Within r2SCAN on r2SCAN+rVV10 geometries, a C atom (bonded to H and 2 C, and to Ge of the surface; one of 2 alike) of intact adsorbed Ru(EtCp)2 on adsorbate-free Ge(100) with buckled Ge-Ge dimers in a p(2×2) arrangement (surface coverage 0.78 nm⁻²) (remark: partly dissociated, with a bond stretched by over 18%) is found to have a Bader charge of C (ground state) of -0.24 e, a Bader charge of C (with the core hole, counting its charge) of -1.23 e, an adsorbate's gain of Bader electrons with the core hole (which overstates the charge transfer) of 0.47 and a range of the initial-state C 1s shifts over the like atoms (highest less lowest) of 0.11 eV. An O atom (neighbours Ga at 1.87 Å (which has 5 O), Ga at 1.92 Å (5 O), Ga at 2.06 Å (5 O), Ga at 2.14 Å (5 O)) in amorphous In-Ga-Zn oxide (In:Ga:Zn = 2:3:1) (defect-free, quenched sample 3, 1 eV broadening, energy scale calibrated to ZnO's measured peak) was studied in r2SCAN with a full core hole (remark: such values missed their lab check; a learned potential made the glass), where its onset of the O K-edge absorption (where the cross-section reaches 0.25 Mb) equals 533.35 eV, its centroid of the O K-edge absorption (over 528 to 548 eV) equals 539.09 eV, its peak energy of the O K-edge absorption (1st of 3 peaks) equals 535.3 eV, its peak energy of the O K-edge absorption (2nd of 3 peaks) equals 538.2 eV and its peak energy of the O K-edge absorption (3rd of 3 peaks) equals 541.3 eV. Within HSE06 ΔSCF on r2SCAN geometries, a Ga_Mg-V_O pair in rock-salt magnesium oxide (charge +1, atom: Ga with 5 O at 2.13 to 2.22 Å, part of the defect) (remark: such values missed their lab check, which had only other elements) is found to have a core-level Ga 2p binding-energy shift (relative to Ga on Mg's site at charge +1) of -0.63 eV. an As dangling bond (backed by two Ga) near the interface of Al2O3 on As-terminated GaAs(001) (0.7 Å into the GaAs from interface 1, the upper As-terminated (001) face of GaAs against Al2O3, total charge 0, reaction: As-H + H′2 → As-H′ + HH′) was studied in r2SCAN+rVV10 (remark: one path at one site in one model; an end point may not be fully relaxed; the path dips below its end; not checked against measurements), where its energy of the final state relative to the neutral passivated site alone and H2 in the gas equals 0.21 eV. The reaction Hf* + 4 F* + 3 Si(CH3)3(OCH3)(g) → Hf vacancy + HfF(OCH3)3(g) + 3 SiF(CH3)3(g) at a top Hf atom (originally bonded to 6 F) on (-111)-oriented HfF₄ surface (cell area 1.78 nm²) was studied in RPBE//r2SCAN+rVV10 (remark: r2SCAN+rVV10 missed its lab check on which materials etch), where its overall reaction energy per atom removed equals 0.79 eV. Within LAK on r2SCAN geometries, an O atom (bonded to 2 Ga and 2 Zn; 3.28 Å from the defect) at interstitial H (charge -1; as H on metal; nearest metals Zn at 1.6 Å, Ga at 1.9 Å, Ga at 2.9 Å, Ga at 2.9 Å and Ga at 3.0 Å) in amorphous Ga-Zn oxide (Ga:Zn = 2:1) (remark: such values missed their lab check; a learned potential made the glass; usually not the lowest form at this charge) is found to have a quadrupole coupling C_Q of ¹⁷O of 1.83 MHz. an isolated Pd adatom on Rh(111) (no reaction with the surface) was studied in RPBE (remark: the same calculation in r2SCAN+rVV10 missed its lab check), where its binding energy against the free atom (positive if bound) equals 2.69 eV. A Zn_Sn center in rutile tin dioxide (space group No. 136) (charge -1, spin 1/2, about Cs symmetry, nucleus: O with 2 Sn at 2.13 to 2.16 Å and 1 Zn at 2.28 Å, with the most spin) was studied in DD-PBE0 on HSE06 geometries, where its isotropic ¹⁷O hyperfine coupling a equals -50.4 MHz, its axial ¹⁷O hyperfine coupling b (A∥ = a + 2b) equals -133 MHz, its quadrupole coupling eQVzz/h of ¹⁷O equals -14.0 MHz and its net spin on the atom (in its Voronoi cell) equals 0.916 electrons. A Be_Al center in GaAl₃P₄ (space group No. 215) (ordered alloy) was studied in HSE06, where its distance from the Be atom to its nearest neighbour, P (charge -1) equals 2.22 Å and its displacement of the Be atom from the lattice site (charge -1) equals 0.00 Å. Within RPBE ΔSCF on r2SCAN+rVV10 geometries, a Si atom (in Cl5Si2; bonded to 2 Cl and Si, and to 2 Cu of the surface) of reacted Si2Cl6 (split into Cl5Si2 (on Cu) and Cl (on Cu)) on pristine copper (100) substrate (surface coverage 0.99 nm⁻²) (remark: its lab check passed, but had no case like this; other products may be lower) is found to have a core-level Si 2p3/2 binding energy (from the Fermi level, calibrated to one measured line) of 100.95 eV. the polar Pca2₁ phase of Hf₀.₅Zr₀.₅O₂ with 6.25 cat.% Lu and compensating vacancies on 1.56% of O sites (in-plane cell vectors of the polar phase's (001) plane scaled by +2% biaxial strain, own orientation of lowest energy, one special quasi-random Hf₁₅Zr₁₅Lu₂O₆₃ cell) was studied in PBEsol (remark: not checked against measurements), where its shortest edge of the pseudocubic cell equals 4.985 Å, its middle edge of the pseudocubic cell equals 5.146 Å and its longest edge of the pseudocubic cell equals 5.353 Å. [Sr(C₄H₄O₆)(H₂O)₆](aq) (dodecahedral, singlet, ligand bound by 2 carboxyl O, protonated at alcohol O ×2; ligand, in any protonation state: L-tartrate) was studied in B3LYP-D4/C-PCM with no outer waters, where its bond length from Sr to the ligand's carboxyl O equals 2.593 Å, its shortest bond length from Sr to water equals 2.613 Å and its longest bond length from Sr to water equals 2.652 Å.